Compound & Space group & Case & Method & Remark & Highest zone-center phonon [cm-1] \\
\hline
monoclinic InAlBP$_3$ & Cm, #8 & - & r²SCAN & without LO-TO splitting & 679 \\
tetragonal CaSnAs$_2$ & I$\bar{4}$2d, #122 & - & r²SCAN & without LO-TO splitting & 240 \\
tetragonal NbNi$_8$ & I4/mmm, #139 & - & MACE-MPA-0 (machine-learned potential) & without LO-TO splitting & 261 \\
monoclinic PbMg$_2$ZnSe$_4$ & Pm, #6 & - & GGA-PBEsol & without LO-TO splitting & 281 \\
Ti2MoRu9 & P-3m1 & - & PET-MAD-S 1.6 (machine-learned potential) & without LO-TO splitting & 234 \\
hexagonal CaAuSb & P6$_3$mc, #186 & - & PET-OMat-S (machine-learned potential) & without LO-TO splitting & 190 \\
cubic BaSrAgBi & F$\bar{4}$3m, #216 & (111) in-plane biaxial strain of +4.5%, no out-of-plane cell relaxation & PET-OMAD-S (machine-learned potential) & without LO-TO splitting & 93 \\
tetragonal HfTiMoPt & P4mm, #99 & - & GGA-PBEsol & without LO-TO splitting & 285 \\
monoclinic VNi & P2$_1$/m, #11 & +1.6% [010] uniaxial strain, lateral dimensions fixed & HSE06 & without LO-TO splitting & 291 \\
Hg2SnGeP4 & I-4 & - & vdW-DF-C09 & without LO-TO splitting & 358 \\
cubic NiZrF$_6$ & Fm$\bar{3}$m, #225 & (001) in-plane biaxial strain of +1.5%, no out-of-plane cell relaxation & r²SCAN & without LO-TO splitting & 643 \\
tetragonal CdGa$_2$O$_4$ & P$\bar{4}$2m, #111 & - & HSE06 & without LO-TO splitting & 693 \\
delta-AuSn & - & +0.5% [0001] uniaxial strain & GAM & without LO-TO splitting & 120 \\
rhombohedral BaSiO$_3$ & R$\bar{3}$m, #166 & -1.5% [1$\bar{1}$00] uniaxial strain & GGA-PBEsol & without LO-TO splitting & 798 \\
orthorhombic GaHBr & Immm, #71 & - & GAM & without LO-TO splitting & 4386 \\
tetragonal CaAgZnSi$_2$ & I$\bar{4}$m2, #119 & (001) plane strained biaxially by -1.5% & HSEsol & without LO-TO splitting & 473 \\